Simulation summary

Crystal; Space group; System; Functional; Result
Y₃RuSb₄; R3̄m, no. 166; without spin polarization; r2SCAN+rVV10; "mass density 6.86 g/cc; cohesive energy (E_coh) 4.86 eV per atom; density of states at the Fermi energy 0.315 per eV per atom"
Ga2TeF4; C2/c; -; r2SCAN+rVV10; "mass density 4.98 g/cc; energy relative to competing phases 64 meV per atom; cohesive energy (E_coh) 4.00 eV per atom"